DFT results

At the r2SCAN+SOC level, p-type transport in MgCu4Sn intermetallic (F-43m) (remark: The undoped crystal's own electrons and holes change the coefficient by 10 μV/K or more up to 10²¹ per cm³ at 300 K, up to 10²¹ at 600 K and up to 10²¹ at 900 K, and the second set's often at heavier doping and lower temperature too. Those values hang on the overlap, and on giving electrons and holes the same relaxation time. r2SCAN can close a real gap. HSE06 gives these bands no gap) shows a thermoelectric power at 900 K and a carrier density of 1e+18 cm⁻³ of 17 uV/K, a thermoelectric power at 900 K and a carrier density of 1e+19 cm⁻³ of 17 uV/K, a thermoelectric power at 900 K and a carrier density of 1e+20 cm⁻³ of 18 uV/K and a thermoelectric power at 900 K and a carrier density of 1e+21 cm⁻³ of 23 uV/K.
At the HSE06+SOC level, holes in BN (P-6m2) shows a thermoelectric power at 900 K and a carrier density of 1e+18 cm⁻³ of 812 uV/K, a thermoelectric power at 900 K and a carrier density of 1e+19 cm⁻³ of 614 uV/K, a thermoelectric power at 900 K and a carrier density of 1e+20 cm⁻³ of 415 uV/K and a thermoelectric power at 900 K and a carrier density of 1e+21 cm⁻³ of 217 uV/K.
At the r2SCAN+SOC level, mobile electrons in Mg6SeS5 (C2/m) shows a thermoelectric power at 900 K and a carrier density of 1e+18 cm⁻³ of -601 uV/K, a thermoelectric power at 900 K and a carrier density of 1e+19 cm⁻³ of -404 uV/K, a thermoelectric power at 900 K and a carrier density of 1e+20 cm⁻³ of -214 uV/K and a thermoelectric power at 900 K and a carrier density of 1e+21 cm⁻³ of -71 uV/K.
At the r2SCAN+SOC level, mobile electrons in La2MgTiO6 (lanthanum magnesium titanate) (P2_1/c) shows a thermoelectric power at 900 K and a carrier density of 1e+18 cm⁻³ of -822 uV/K, a thermoelectric power at 900 K and a carrier density of 1e+19 cm⁻³ of -623 uV/K, a thermoelectric power at 900 K and a carrier density of 1e+20 cm⁻³ of -426 uV/K and a thermoelectric power at 900 K and a carrier density of 1e+21 cm⁻³ of -231 uV/K.